Task: estimate the r²SCAN+D3(BJ) result for a sheet of HfSTe [P3m1] (2 layers).
Answer: average nearest-neighbor distance 2.656 Å, thickness between the outermost atoms 9.353 Å and avg. interlayer spacing 6.003 Å

Q: What does PBE0-1/3 give for HfSn3S8 [Pm]?
A: The theoretical largest energy gap near the Fermi level is 2.322 eV and the theoretical occupied-unoccupied gap is 2.322 eV.

Task: estimate the r²SCAN result for Ag substituting for Pd (site 1 of 4) in Pd9Al2Bi [P4/mmm] (1 in 36).
Answer: unit cell dimension a 3.987 Å, unit-cell parameter c 11.67 Å, average distance from the dopant site to its 12 nearest neighbors 2.899 Å and relative variation of the volume per atom 0.442 %

Q: What does OFR2 give for the (101) surface of Zr2PdZn2 [P4/mbm] (10.0 Å film)?
A: The near-Fermi-level density of states (DOS, window half-width ≈ 0.2 eV) is 0.831 states/eV per atom.

Task: estimate the GGA-PBEsol result for V_{Zn}⁰ (site 3 of 4) in ordered Cd₀.₂Zn₀.₈Se₀.₄Te₀.₆ [Cm, no. 8] (30-site supercell, all Δμ = 0 relative to the elemental phases) (remark: doubtful).
Answer: defect formation energy 2.32 eV

Task: estimate the HSE result for ordered Mg₀.₈Zn₀.₂S₀.₆Se₀.₄ [Cm, no. 8].
Answer: average distance from Mg to its 4 nearest neighbors 2.500 Å

Q: What does GGA-PBEsol give for Au5AgZn4 [P4/mmm]?
A: The near-Fermi-level density of states (DOS, window half-width ≈ 0.4 eV) is 0.247 states/eV per atom.

Task: estimate the rev-vdW-DF2 result for V_{Sn}⁰ (10-fold site) in Ni₃Sn₄ [R3̄m, no. 166] (tin-rich, 28 atoms/cell) (remark: doubtful: it includes the strain energy of another functional's geometry).
Answer: defect formation energy 0.77 eV